Compound & Case & Functional & Remark & Result \\
\hline
slab model of the monoclinic Hf$_{0.5}$Zr$_{0.5}$O$_{2}$ (001) surface (P21/c, free-standing, 2 cation layers) & alternating Hf and Zr planes, 2 O per surface per 27 Å² cell replaced by 2 F each & PBEsol on r2SCAN+rVV10 geometries & not checked against measurements & surface energy (mean of both faces, relative to the crystal and free HF and H2O at 0 K) -0.92 J/m²; energy relative to the bulk monoclinic (P21/c) phase and free HF and H2O at 0 K -760.6 meV per cation; energy of the crystal that it was cut from relative to the bulk monoclinic (P21/c) phase 0.1 meV per cation; energy change from the bare film (per O replaced by 2 F, taking up HF and giving off H2O, negative if favorable) -2.264 eV; magnitude of the difference between its faces' vacuum levels 0.11 eV \\
In-Ga-O in the amorphous phase (In:Ga at. ratio 2:1) & Ga atom (neighbours O at 1.86, 1.86, 1.86 and 2.15 Å; nearest metal Ga at 2.88 Å; 1.82 Å from the defect) at an O vacancy (charge +1; the missing O was bonded to 2 In and 2 Ga; nearest metals Ga at 1.8 Å, Ga at 1.9 Å, In at 2.6 Å, In at 2.9 Å and Ga at 3.4 Å) & r²SCAN & a learned potential made the glass; this form is never the stable one in HSE06 & net s spin on the atom (in its PAW sphere) 0.017 electrons; net p spin on the atom (in its PAW sphere) 0.034 electrons; net d spin on the atom (in its PAW sphere) 0.012 electrons \\
isolated neutral Ar–Mo atom pair & energetically most favorable electronic state identified & scalar-relativistic r2SCAN & - & energy of the next electron configuration found above the lowest (1.8 Å apart) 0.46 eV; energy of the next electron configuration found above the lowest (2 Å apart) 0.21 eV; energy of the next electron configuration found above the lowest (2.2 Å apart) 0.74 eV \\
bare Co(0001) surface & reaction MoO2Cl2 → MoO2Cl* + Cl* at a full inhibitor layer of ethanol (bound by EtOH → C2H5O* + ½ H2; 5.4 per nm²), 1.47 nm² supercell & rev-vdW-DF2//r2SCAN+rVV10 & not checked against measurements; from a constrained structure, not a true saddle; the inhibitors move aside, over an unknown barrier; the top may be a constrained point on the way into the layer & transition-state energy (relative to the separated reactants) -0.01 eV \\
the reaction TaI5(g) + 13/4 SiH2I2(g) → TaSi2(s) + 5/4 SiI4(g) + 13/2 HI(g) & - & rev-vdW-DF2 & this method missed its lab check, putting depositions too far uphill & electronic reaction energy 2.58 eV; reaction free energy with each gas at 1 bar (200 °C) 0.42 eV; reaction free energy with each gas at 1 bar (300 °C) 0.03 eV; reaction free energy with each gas at 1 bar (400 °C) -0.36 eV \\
bare a-InGaZnO$_{4}$ surface & surface O atom (bonded to Ga and In, and to Si of the adsorbate; 0.1 Å below the adsorbate-free surface's top heavy atom) beside intact adsorbed SiH3(NMe2), surface coverage 0.86 nm⁻² & r2SCAN+rVV10 & one small patch, and a learned potential made the glass; at best metastable, as a reacted form is lower & bond length O-Ga 1.83 Å; bond length O-In 2.12 Å; bond length O-Si (to the adsorbate) 1.80 Å \\
otherwise H-covered Ge(110) & gain peak (mostly the Ge-H stretch of GeH bonded to three Ge) in the infrared difference spectrum (after less before, reacting groups only, field normal to the surface, 20 cm-1 line width) of the step GeH3* → GeH* + H2(g) (at two bonded surface atoms (Ge-GeH3 and Ge-H)), 1.4 nm² cell & r2SCAN+rVV10 & the product may have lower forms & harmonic wavenumber 2068 cm-1 \\
F on O's site in a stack of amorphous HfO$_{2}$ between TiN(001) electrodes with 5.2 more O per nm² & 4-fold Hf-coordinated site in a-HfO$_{2}$, 9.5 Å from the electrode's outermost plane at interface 1, 8.6×10¹³ cm⁻² & LAK & one site in one model; includes a wider rearrangement of the stack; not checked against measurements & formation energy at the electrode's Fermi level (against F2 molecules and O2 molecules) -0.61 eV \\
N_Al in Al$_{3}$Ti(110) (Al termination, depth 5.4 Å) & N does not stay on-site when relaxed & BEEF-vdW on rescaled rev-vdW-DF2 geometries & the same calculation in rev-vdW-DF2 missed its lab check on pure metals & substitution energy (N taken from gaseous NH3 minus 3/2 H2, Al returned to solid Al) 1.73 eV \\
reaction SiO* → O* + Si* on Si-terminated hexagonal MoSi2(10-11) & - & harmonic transition-state theory on rev-vdW-DF2 & this method missed its lab check on barriers & log10 of the forward rate constant in s⁻¹ (200 °C) 7.8; log10 of the forward rate constant in s⁻¹ (300 °C) 8.7; log10 of the forward rate constant in s⁻¹ (400 °C) 9.3; log10 of the backward rate constant in s⁻¹ (300 °C, per site at unit coverages) 6.9; log10 of the reaction probability per collision from the gas (300 °C) 0.0 \\
amorphous Al$_{2}$O$_{3}$ with 7.2 OH groups/nm² & surface Al atom (bonded to 4 O, and to O of the adsorbate; 2.4 Å below the adsorbate-free surface's top heavy atom) beside reacted atomic O (turned into HO2 (with OH from the slab, on Al)), surface coverage 0.90 nm⁻² & r2SCAN ΔSCF on r2SCAN+rVV10 geometries & one small patch, and a learned potential made the glass; the surface is metastable, as it has a lower form; other products may be lower & core-level Al 2p3/2 binding-energy shift (relative to the substrate's own line) 0.66 eV; initial-state part of the Al 2p3/2 shift (relative to the substrate's own line) 0.47 eV; final-state (screening) part of the Al 2p3/2 shift (relative to the substrate's own line) 0.19 eV \\
In-Zn-O in the amorphous phase (In:Zn at. ratio 1:5) & 12 O atoms (those within 4 Å of the defect) at interstitial H (charge -1; as H on metal; nearest metals Zn at 1.6 Å, Zn at 1.7 Å, Zn at 2.4 Å, Zn at 2.6 Å and Zn at 3.1 Å) & r²SCAN & not checked against measurements; a learned potential made the glass; usually not the lowest form at this charge; without the cell's charged background, about 0.2 eV higher per unit of positive charge & mean initial-state O 1s binding-energy shift (relative to the same atoms without the defect) -0.03 eV \\
gaseous Mo(CO)2(PMe3)⁺ & doublet, cation of: dicarbonyl(trimethylphosphine)molybdenum & ωB97X-D3(BJ) & - & Mo-C distance (center to ligand) 1.936 Å; Mo-P distance 2.389 Å; C-Mo-C angle 80 degrees; smallest C-Mo-P angle 88 degrees; largest C-Mo-P angle 89 degrees \\
subsurface interstitial O under the Ir(111) surface & 1.7 O atoms/nm², most stable site up to 2.15 Å deep & rev-vdW-DF2 & - & height of O above the clean surface's top atoms -0.24 Å; distance from O to the nearest Ir 1.96 Å; Bader charge of O -0.86 e \\
surface-hydroxylated m-ZrO$_{2}$(-111) (4.5 OH_br/nm²) & surface Zr atom (bonded to 6 O, and to N of the adsorbate; 1.5 Å below the adsorbate-free surface's top heavy atom) beside intact adsorbed SiMe3(NMe2), surface coverage 0.75 nm⁻² & r2SCAN ΔSCF on r2SCAN+rVV10 geometries & its lab check passed, but had no case like this; a bond of the surface opens; less sure for a transition metal in a compound & core-level Zr 3d5/2 binding-energy shift (relative to the substrate's own line) -0.09 eV; initial-state part of the Zr 3d5/2 shift (relative to the substrate's own line) -0.12 eV; final-state (screening) part of the Zr 3d5/2 shift (relative to the substrate's own line) 0.03 eV \\
clean (-111) facet of m-HfO$_{2}$ & band of the Hf-Cl stretch of Cl bonded to Hf (one mode per cell) at the reacting site after the step HfCl4 → HfCl3* + Cl*, cell area 1.3 nm² & r2SCAN+rVV10 & such values missed their lab check in r2SCAN+rVV10; the product may have lower forms & harmonic wavenumber 398 cm-1 \\
zinc-blende AlSb & Ru on the Al site (Ru$_{Al}$) & DD-RSH-CAM & - & distance from the Ru atom to its nearest neighbour, Sb (charge -2) 2.62 Å; displacement of the Ru atom from the lattice site (charge -2) 0.03 Å \\
bare Rh(111) & N atom (in NH2; bonded to 2 H, and to 2 Rh of the surface; one of 2 alike) of the adsorbed product of the step N2H4 → NH2* + NH2* (N2H4 dissociates at its N-N bond), coverage 1.01 per nm² & r2SCAN ΔSCF on r2SCAN+rVV10 geometries & not checked against measurements; the product may have lower forms & core-level N 1s binding-energy shift (relative to N bonded to 2 H and N in gaseous N2H4, after adding the adsorbate-free surface's work function) -2.78 eV; initial-state part of the N 1s shift (relative to N bonded to 2 H and N in gaseous N2H4, after adding the adsorbate-free surface's work function) 1.66 eV; final-state (screening) part of the N 1s shift (relative to N bonded to 2 H and N in gaseous N2H4, after adding the adsorbate-free surface's work function) -4.44 eV \\
an isolated pair of neutral C and Co atoms & lowest electronic state found, head-on collision, by centre-of-mass energy & scalar-relativistic Hartree-Fock & not checked against measurements & distance of closest approach (at 3 eV) 1.399 Å; distance of closest approach (at 10 eV) 1.145 Å; distance of closest approach (at 30 eV) 0.903 Å; distance of closest approach (at 100 eV) 0.695 Å; distance of closest approach (at 300 eV) 0.523 Å; distance of closest approach (at 1000 eV) 0.3383 Å \\
isolated neutral Zr–Tc atom pair & lowest-energy electronic solution found, head-on encounter, energy as E$_{CM}$ & scalar-relativistic MP2 & not checked against measurements; less sure, as one determinant describes the pair poorly; far from CCSD(T), as second order isn't enough & distance of closest approach (at 1 eV) 1.551 Å; distance of closest approach (at 3 eV) 1.522 Å; distance of closest approach (at 10 eV) 1.442 Å \\
gas-phase reaction Hf(NEtMe)4 + H2O → Hf(NEtMe)3(OH) + HNEtMe & - & PBE0-D3(BJ) & - & magnitude of the transition state's imaginary frequency 348 cm-1; O-H distance in the transition state (breaking bond) 1.086 Å; Hf-N distance in the transition state (breaking bond) 2.216 Å; N-H distance in the transition state (forming bond) 1.477 Å; Hf-O distance in the transition state (forming bond) 2.359 Å \\
amorphous InGaZnO_x (In/Ga/Zn molar ratio 4/2/3) & O atom (of a hydroxyl; neighbours Zn at 1.98 Å (which has 4 O), In at 2.17 Å (5 O), In at 2.58 Å (5 O); H at 0.982 Å; 0.98 Å from the defect) at interstitial H (charge +1; as a hydroxyl; nearest metals Zn at 2.5 Å, In at 2.6 Å, In at 2.9 Å, In at 3.1 Å and Ga at 3.2 Å) & r2SCAN ΔSCF & a learned potential made the glass; without the cell's charged background, about 0.2 eV higher per unit of positive charge & core-level O 1s binding-energy shift (relative to its element's mean in the defect-free film) 1.86 eV \\
the third transition state in the aqueous cleavage of the Ga-N bond of Ga(OH)2(H2O)-NHGa(OH)2(H2O) (a cluster model of GaN) by HF2⁻ with NH4⁺ & 3 further explicit waters, etchant at 1 mol/L, its parts already together, a path on which the metal first binds the new group; at this point: Ga-N breaks & ωB97M-V/SMD//B3LYP-D4 & - & Ga-N Wiberg bond order (bond to the leaving group) 0.09; intrinsic atomic orbital charge on the central Ga 1.42 e; intrinsic atomic orbital charge on the leaving N -0.99 e \\
adsorbate-free Si(001)-(2×1) & reaction C2H2(g) → C2H2* (addition to dangling bonds; one C atom bonds to each site) at neighbouring atoms of two dimers in one row (bare Ge and bare Ge), 2.36 nm² surface cell & RPBE//r2SCAN+rVV10 & not checked against measurements & adsorption energy before reaction (negative if bound) -0.05 eV \\
clean (100) surface of TiN & MoF6 adsorbed on a full inhibitor layer of aniline (bound by aniline → C6H6N* + ½ H2; 4.5 per nm²), less one molecule per cell,, 1.78 nm² supercell & rev-vdW-DF2//r2SCAN+rVV10 & not checked against measurements; it binds more strongly between the inhibitors; the adsorbed precursor is ionized, so this holds only at about one per cell & molecular adsorption energy (negative if bound) -1.09 eV \\
Si(110) surface with all other surface sites capped by H & reaction GeH4(g) → GeH3* + H* (dissociative adsorption) at two bonded surface atoms (bare Si and bare Si), 1.25 nm² surface cell & r2SCAN+rVV10 & - & Ge-Si distance at the transition state (a bond that the reaction forms) 2.98 Å; H-Si distance at the transition state (a bond that the reaction forms) 1.60 Å; Ge-H distance at the transition state (a bond that the reaction breaks) 1.83 Å; lower bound on the transition state's imaginary frequency 276 cm-1 \\
amorphous In2O3 & O atom (bonded to 4 In; to 3 In without the defect; 2.95 Å from the defect) at an O vacancy holding one H (charge +1; as H on metal; the missing O was bonded to 3 In; nearest metals In at 2.2 Å, In at 2.2 Å, In at 2.3 Å, In at 3.8 Å and In at 3.8 Å) & r²SCAN & not checked against measurements; a learned potential made the glass; without the cell's charged background, about 0.2 eV higher per unit of positive charge; with the core hole its sign may differ & initial-state O 1s binding-energy shift (relative to its element's mean in the defect-free film) 0.17 eV; initial-state O 1s binding-energy shift (relative to the same atom without the defect) 0.23 eV \\
amorphous TiO$_{2}$ with 4.1 OH/nm² & reaction O-H* + HfCl4 → O-HfCl3* + HCl at a full inhibitor layer of aniline (bound by aniline + OH* → C6H6N* + H2O; 2.7 per nm²), less one molecule per cell,, 1.46 nm² supercell & rev-vdW-DF2//r2SCAN+rVV10 & not checked against measurements; one patch of a glass that a learned potential made & transition-state energy (relative to the separated reactants) -1.35 eV; activation barrier (from the adsorbed state) 0.72 eV; shift of the transition-state energy by the inhibitor (inhibited less uninhibited surface, each at its best site) -0.17 eV; reaction energy (from the separated reactants to the adsorbed products) -1.37 eV; reaction energy (from the separated reactants to the separated products) -1.06 eV \\
gas-phase reaction MoCl5 + cyclo[OSiH2OSiH2OSiH2OSiH2] → Mo(OSiH2OSiH2OSiH2OSiH2Cl)Cl4 & second reactant: a molecular model of a siloxane ring of four Si; surface modeled: silica & transition-state theory with Eckart tunneling on r2SCAN-D4//ωB97X-D3(BJ) & not checked against measurements & log10 of the rate constant in cm³ molecule⁻¹ s⁻¹ (100 °C, high-pressure limit) -24.2; log10 of the rate constant in cm³ molecule⁻¹ s⁻¹ (200 °C, high-pressure limit) -22.6; log10 of the rate constant in cm³ molecule⁻¹ s⁻¹ (300 °C, high-pressure limit) -21.5; log10 of the rate constant in cm³ molecule⁻¹ s⁻¹ (400 °C, high-pressure limit) -20.6 \\
Ga-Zn-O in the amorphous phase (Ga:Zn at. ratio 1:2) & Zn atom (bonded to 3 O; 2.13 Å from the defect) at an O vacancy (charge +2; the missing O was bonded to 1 Ga and 2 Zn; nearest metals Zn at 2.1 Å, Ga at 2.5 Å, Zn at 2.5 Å, Ga at 2.6 Å and Ga at 3.7 Å) & r²SCAN & such values missed their lab check; a learned potential made the glass & quadrupole coupling C_Q of ⁶⁷Zn 54.4 MHz; field-gradient asymmetry η 0.60 \\
isolated neutral Na–Kr atom pair & lowest state found, E(AB) − E(A) − E(B) & scalar-relativistic Hartree-Fock & not checked against measurements & interaction energy (3 Å apart) 0.242 eV; interaction energy (3.25 Å apart) 0.169 eV; interaction energy (3.5 Å apart) 0.120 eV \\
amorphous SiO2 of low density & one H2 molecule, at one cell's bottleneck, in a ring of 9 Si and 9 O atoms, centred 2.32 Å from the nearest atom of the undisturbed glass, closest contact H to O 2.15 Å & PBE0-D3(BJ) on r2SCAN+rVV10 geometries & not checked against measurements; the glass is a bond-switching model & barrier to permeation (highest point of the easiest path through the glass, relative to the free gas) 0.15 eV; barrier to diffusion (highest point of the easiest path through the glass, relative to the lowest site) 0.29 eV \\